CdZn3Se3Te (Cm)
functional: optB86b-vdW
computed electronic band gap: 0.3 eV